CoTe2, free-standing 2D crystal | DFT (PBE) | a-axis lattice constant: 3.624 Å | nearest-neighbor distance averaged over all atoms: 2.549 Å | vertical distance between the top and bottom atoms: 2.912 Å | shortest Te–neighbor distance in the first coordination shell: 2.549 Å | maximum first-shell bond length around tellurium: 2.549 Å
TiTaSiGe (No. 47), +2% uniaxial deformation along [100] | DFT (PBE) | a-axis lattice constant: 3.687 Å | cell length b: 4.654 Å | cell parameter along the c axis: 7.486 Å | D_calc: 8.520 g/cm³ | nearest-neighbor distance averaged over all atoms: 2.612 Å | shortest Ge–neighbor distance in the first coordination shell: 2.596 Å